[r2SCAN+rVV10] Si dopant on the Zr site at the 180° (100) domain wall in orthorhombic Pca2_1 ZrO2, tetragonal order retained and polar layers in registry across the DW, defect charge 0, site (0, 0, 0) of the nonpolar reference cell, 1 defect/51 Å² of DW, DW propagation by intra-tetrahedral O displacement (remark: not checked against measurements; the defect partly reverses its neighbours; the wall slides freely from some places; the fixed cell favours places midway through a step; depends on the cell's width; a well on the path isn't counted; only estimated from the clean wall's barrier): overall DW propagation barrier across the defect site (easier direction) = 0.585 eV, overall DW propagation barrier across the defect site (harder direction) = 1.045 eV
[rev-vdW-DF2] BHN(C(CH3)(NCH3))(CH3)/Co(0001): Bader charge on the adsorbate (net) = -0.58 e, adsorption-induced work function shift Δφ for a surface area of 0.85 nm² per adsorbate = -1.40 eV, harmonic ν_max of the adsorbate = 3028 cm⁻¹
[r2SCAN ΔSCF on r2SCAN+rVV10 geometries] bare monoclinic HfO2(-111), C atom (in C2H6N; bonded to 3 H and N; one of 2 alike) of the adsorbed product of the step HfCp(NMe2)3 → Hf(C5H5)(NMe2)2* + NMe2*, coverage 0.76 per nm² (remark: not checked against measurements; the product may have lower forms): C 1s core-level shift (CLS) from the C site with 3 H and one N as bonded neighbors in gas-phase Hf(C5H5)(NMe2)3 = -0.81 eV, initial-state contribution to the C 1s core-level shift relative to C bonded to 3 H and N in gas-phase HfCp(NMe2)3 = 0.16 eV, relaxation contribution to the C 1s XPS chemical shift relative to carbon bonded to 3 H and one N in gas-phase tris(dimethylamido)cyclopentadienylhafnium = -0.97 eV
[r2SCAN+SOC + Boltzmann transport with a constant relaxation time] hexagonal La5 Pb3 Ru1 (space group P63/mcm, no. 193), r2SCAN-relaxed structure (remark: the same calculation in r2SCAN missed its lab check on Hall coefficients for a constant mean free path; the mean Hall coefficient's sign depends on the scattering that is assumed; so anisotropic that a polycrystal's value can lie far from the mean): weak-field ordinary Hall coefficient at 295 K with the magnetic field along the a axis = -6.74 ×10⁻¹⁰ m³/C, low-field ordinary Hall coeff. (295 K, B ∥ c, n-type negative) = -18.9 ×10⁻¹⁰ m³/C, ordinary Hall coefficient R0 in the weak-field limit at 295 K, averaged over directions (negative for electron-like carriers) = -10.8 ×10⁻¹⁰ m³/C
[transition-state theory on ωB97M-V//r2SCAN+rVV10] clean GaN(10-10) surface, reaction NH3(g) → NH2* + H* (dissociative adsorption; NH2 goes to the Ga atom and H to the N atom) at two top atoms that surface each other across a trough (bare Ga and bare N), 1.32 nm² supercell (remark: r2SCAN+rVV10 missed its lab check on barriers): log₁₀ of the first-order rate constant for reaction from the adsorbed state, in s⁻¹, at 700 °C = 11.9, log₁₀ of the first-order rate constant for reaction from the adsorbed state, in s⁻¹, at 900 °C = 12.1, log₁₀ of the first-order rate constant for reaction from the adsorbed state, in s⁻¹, at 1100 °C = 12.3
[r2SCAN ΔSCF on r2SCAN+rVV10 geometries] bare Cu(111), surface Cu atom (bonded to 2 H and 9 Cu; 0.1 Å above the adsorbate-free surface's top heavy atom) beside the adsorbed product of the step H2 → H* + H* (H2 dissociates at a bond to H), coverage 1.14 per nm² (remark: the product may have lower forms): EB(Cu 2p3/2) (EF = 0, calibrated to one experimental line) = 932.86 eV, copper 2p3/2 core-electron binding energy shift (ΔCEBE) from the same level in the substrate = 0.06 eV, initial-state Cu 2p3/2 chemical shift referenced to the substrate signal = 0.08 eV, screening component of the substrate-referenced copper 2p3/2 binding-energy shift = -0.02 eV
[r2SCAN+rVV10] amorphous SiO2 with 4.1 OH/nm², reaction WF6 → WF5* + F* at a full inhibitor layer of (dimethylamino)trimethylsilane (bound by SiMe3(NMe2) + H* → SiC3H9* + C2H7N; 2.8 per nm²), less one molecule per cell,, surface cell area 1.45 nm² (remark: not checked against measurements; an unconfirmed saddle; one patch of a glass that a learned potential made; the slab has a lower form): ETS relative to the separated reactants = 0.18 eV, ΔE‡ (from the adsorbed state) = 0.59 eV, transition-state destabilization by the inhibitor (positive if raised), inhibited minus uninhibited surface at their respective best sites = -0.10 eV
[r2SCAN+rVV10] CuCl(110) facet, reaction Cu* + Cl* + CH3COOH(g) → Cu vacancy + Cu(CH3COO)(g) + HCl(g) at a top Cu atom (originally bonded to 3 Cl), 1.60 nm² supercell (remark: this method missed its lab check on which materials etch; the whole slab distorted, so it may not be the real surface): overall ΔE per removed atom = 3.97 eV
[PBEsol (partly with r2SCAN force constants) + T-matrix and Boltzmann transport] 4H-SiC (space group P63mc, no. 186), I_{C} center, 4H, hex. C site, net charge +3, 1E+20 defects/cc, excl. free-carrier scattering (remark: the same calculation in r2SCAN missed its lab check on dopants that give free carriers; the defect's scattering is probably a little low; from a small supercell, whose images affect the defect strongly): avg. phonon-defect scattering rate (ΔIFC only, f = 2 THz) = 0.16 ns⁻¹, avg. phonon-defect scattering rate (ΔIFC only, f = 3 THz) = 0.87 ns⁻¹, avg. phonon-defect scattering rate (ΔIFC only, f = 4 THz) = 3.1 ns⁻¹, avg. phonon-defect scattering rate (ΔIFC only, f = 6 THz) = 70 ns⁻¹, avg. phonon-defect scattering rate (ΔIFC only, f = 8 THz) = 160 ns⁻¹, avg. phonon-defect scattering rate (ΔIFC only, f = 12 THz) = 96 ns⁻¹
[RPBE] Zn segregant at the Σ3 (111)[1-10] STGB in bcc Mo, 0.69 nm² per solute atom (remark: only its sign in r2SCAN was checked against measurements): ΔW_sep per solute atom (Rice-Wang), as-cleaved solute site, negative for embrittlement = -0.84 eV
[LAK on r2SCAN geometries] carbon-doped GaAs (F-43m) with a dopant concentration of 6.9×10²⁰ atoms/cm³ (3.12% of the arsenic replaced), regularly spaced neutral dopants, constrained to the pristine r2SCAN cell, no SO coupling (remark: not checked against measurements): Fermi velocity relative to that of the undoped band, corrected for supercell zone folding = 0.97, retained spectral weight (unfolded band, Fermi surface) = 96 %, C contribution to the band at the Fermi level = 1.4 %, projected weight of the undoped band on the atom to be replaced, at the Fermi surface = 2.2 %
[r2SCAN+rVV10] amorphous TiO2 with 4.1 OH/nm², full inhibitor layer of 3-hexyne (bound by hexyne + H* → C6H11*), A = 1.46 nm², θ = 2.7 molecules nm⁻² (remark: this method missed its lab check on layers' densities and losses; one patch of a glass that a learned potential made; sensitive to the site): total reaction energy of the layer divided by its number of molecules = -1.76 eV, reaction energy of putting back the most weakly held molecule = -1.62 eV
[r2SCAN+rVV10] Al3 cluster on Al(111), most stable isomer lying flat on the surface: r_min(Al-Al) within the cluster = 2.70 Å, nearest-neighbour distance to surface Al = 2.66 Å, net spin magnetisation of the cluster by Hirshfeld partitioning = 0.0 Bohr magnetons, cluster–support adhesion energy, E_adh (gas-phase cluster fixed in the adsorbed geometry as reference, positive for binding) = 5.66 eV
[PBEsol] β-Si3N4(10-10) covered with NH2 (4.5 nm⁻²) and NH (4.5 nm⁻²), band of the symmetric N-H stretch of hydrogen-bonded NH2 bonded to Si (6 modes per cell), 1.3 nm² surface cell (remark: not checked against measurements): IIR per cell (E ⊥ surface) = 14 km/mol
[r2SCAN] Cl_O in amorphous In-Ga-Zn-O (In:Ga:Zn = 1:4:1), charge +1, as a chloride ion, with Cl bonded to Ga at 2.19 Å, Ga at 2.58 Å, Zn at 2.67 Å (remark: a learned potential made the glass): ω_max of the defect (harmonic, host fixed) = 329 cm⁻¹, AIM charge q(Cl) of that atom = -0.64 e
[r2SCAN-D4/SMD//B3LYP-D4] the aqueous cleavage of the Si-Ge bond of Si(GeH3)(OH)2-GeH3 (a cluster model of SiGe) by water (helped by NH3), 3 further explicit waters, etchant at 1 mol/L, associative path (remark: this method missed its lab check; ωB97M-V's barriers for Ge and SiGe are far above those from measured etch rates): activation free energy at 25 °C (largest rise from the reactants or any earlier minimum) = 53.1 kJ mol⁻¹, log10 of the Eyring rate constant per bond (s⁻¹) at 25 °C and 1 M etchant = 3.5
[r2SCAN] hexagonal C1 W1 (space group P-6m2, no. 187), freestanding [2-1-10]-oriented nanowire, 0.85 nm in diameter,, 16-atom W8C8 repeat unit (remark: magnetic here, unlike the bulk, perhaps spuriously; functionals differ widely on its moments; its moments gain little, and may vanish with more k-points; another spin state competes): density of states at the Fermi level = 0.296 states/(eV atom)
[r2SCAN + T-matrix and Boltzmann transport] zinc-blende BAs, vacant As lattice site, 1E20 defects/cc, defect charge +1, free-carrier scattering off (remark: this method missed its lab check on dopants that give free carriers; a lower structure may have been missed; this charge state may not be the stable one): mean defect scattering rate of 1.5 THz phonons = 1.4 ns⁻¹, mean defect scattering rate of 2 THz phonons = 4.5 ns⁻¹, mean defect scattering rate of 3 THz phonons = 27 ns⁻¹, mean defect scattering rate of 4 THz phonons = 92 ns⁻¹, mean defect scattering rate of 6 THz phonons = 98 ns⁻¹, mean defect scattering rate of 8 THz phonons = 95 ns⁻¹
[r2SCAN] oxygen vacancy (V_O) in amorphous indium gallium zinc oxide with In:Ga:Zn = 5:1:3, 168-atom supercell, sample 3 (remark: a learned potential made the glass; not checked against measurements): macroscopic migration barrier, highest saddle on the easiest long-range path minus deepest-site energy, q = +2 = 1.62 eV
[PBEsol] polar o-HfO2 with 6.25% of the cations replaced by Ca and 3.12% of the O sites left vacant as compensation, zero stress, one Hf30Ca2O62 special quasirandom structure (SQS) (remark: not checked against measurements): ε∞ (mean) = 5.00
[optB86b-vdW on r2SCAN geometries] trigonal C1 W2 (space group P-31m, no. 162), Si_{i} center (remark: not checked against measurements): impurity formation energy of Si with μ_Si = E_bulk(Si) = 3.88 eV
[HSE06] sinoite (Si2N2O), Zn_{Si} center, charge 0, spin 1, about C1 symmetry, nucleus: Si with 1 O at 1.61 Å and 3 N at 1.71 to 1.74 Å, 1.74 Å from the atom with the most spin (remark: the isotropic part lacks core polarization): ²⁹Si Fermi contact term = 14.7 MHz, silicon-29 dipolar hyperfine coupling constant (A∥ − A_iso)/2 = 0.17 MHz
[r2SCAN+rVV10] Si(100)-(2×1) slab fully H-capped at the dimers, one H per dimer atom, etch step (*Si)2(*SiH)SiF + H2O(g) → (*Si)(*SiH)SiF(OH) + *SiH (H2O breaking the Si-Si back bond), 1.18 nm² supercell: ZPE(TS) − ZPE(adsorbed state) = -0.10 eV, zero-point correction to the apparent activation barrier, measured from the separated reactants = -0.04 eV, zero-point energy contribution to the adsorption energy prior to reaction = 0.06 eV, change in zero-point energy from the separated reactants to the product = 0.00 eV
[PBE0-D3(BJ)/SMD//B3LYP-D4 with 12 explicit outer waters] the aqueous equilibrium [Fe(H2O)6]²⁺ + H3SiO4⁻ ⇌ [Fe(H3SiO4)(H2O)5]⁺ + H2O, ligand, in any protonation state: silicate (remark: the same calculation in ωB97M-V/SMD missed its lab check; the method's mean absolute error on like measurements is 2.2 log units): log K for binding at 25 °C = 3.0